LaSb in Pm-3m (on the lattice of LaAs) was studied in rev-vdW-DF2, where its DOS within ~0.2 eV of EF equals 0.904 states/eV per atom and its average Fermi velocity equals 3.765 10⁵ m/s.
Cu3 Ti4 W1 in P4/mmm (-4.5% biaxial strain in the (100) plane, other dimensions held) was studied in DFT (r2SCAN), where its mean nearest-neighbour (NN) spacing equals 2.598 Å, its min. Cu–1NN distance equals 2.580 Å and its longest Cu–X distance (X = first-shell neighbor) equals 3.131 Å.
Mo7 Ta1 in Immm was studied in PET-MAD-S 1.6 (machine-learned potential) (remark: without LO-TO splitting), where its highest Γ-point phonon frequency equals 225 cm^-1.
Al6 Co3 Ir3 Ta4 in Fmm2 (Fmm2 order with 50% unlike pairs) was studied in DFT (r2SCAN), where its volume per atom equals 15 Å³/atom.
Within OFR2, ordered Sn₀.₅Si₀.₁₂₅Ge₀.₃₇₅ in Pmm2 (remark: doubtful: it includes the strain energy of another functional's geometry) is found to have a formation enthalpy of 0.1 eV/atom.
Sc2PtCu2 in I4/mmm (-2.4% uniaxial strain along [110]) was studied in vdW-DF-C09, where its DOS within ~0.2 eV of EF equals 0.395 states/eV per atom.
Cl1 H1 Tl2 in P4/mmm was studied in PET-OMAD-S (machine-learned potential), where its C11 equals 34.72 GPa, its C12 equals 34.43 GPa, its C13 equals 9.93 GPa, its C33 equals 59.46 GPa and its C44 equals 0.61 GPa.
Within MACE-MPA-0 (machine-learned potential), Mg2 Mn3 S2 Te3 in R3m is found to have a shear modulus (VRH average) of 13.56 GPa, an isotropic Young's modulus in the Voigt–Reuss–Hill (VRH) scheme of 36.47 GPa, a C11 of 61.23 GPa, a C12 of 27.85 GPa, a C13 of 25.79 GPa and a C33 of 71.44 GPa.
Mn1 V4 in I4/m was studied in DFT (PBEsol), where its volume per atom equals 12 Å³/atom.
Li2PbGeSe4 in I-42m was studied in mBEEF (remark: doubtful: it relaxed to a cell whose proportions differ from the given one's by over 8%), where its volume per atom equals 24 Å³/atom.
C₁₁H₈BrN₃O in P1̄ was studied in DFT (LDA) (remark: doubtful), where its directional harmonic mean hole mass ⟨1/mh*⟩⁻¹ equals 2.722 mₑ.
Within MEAM (force field), Ni4 Pd5 in Immm is found to have a lowest ω_opt(Γ) (< 0 if imaginary) of 84.21 cm^-1.